{"compound": "double perovskite Cs2CuSbCl6", "method": "r2SCAN", "m*_DOS,e [m₀]": 0.912, "minimum directional electron effective mass [m₀]": 0.365, "electron effective mass in the heaviest direction [m₀]": 0.365, "CB to CB+1 separation ΔE at the CBM k-point [eV]": 2.13, "DOS effective mass md* for holes [m₀]": 1.493, "hole effective mass in the lightest direction [m₀]": 0.551}
{"compound": "Rb2AgSbCl6", "space_group": "Fm-3m", "method": "r²SCAN+rVV10", "m*_DOS,e [m₀]": 0.93, "minimum directional electron effective mass [m₀]": 0.37, "electron effective mass in the heaviest direction [m₀]": 0.37, "CB to CB+1 separation ΔE at the CBM k-point [eV]": 2.14, "DOS effective mass md* for holes [m₀]": 1.07, "hole effective mass in the lightest direction [m₀]": 0.40}